Formula & Symmetry & System & Functional & Ionization energy [eV] \\
\hline
CrTe2I & C2/m, monoclinic & 2D form, 1 monolayer & rVV10 & 5.3 \\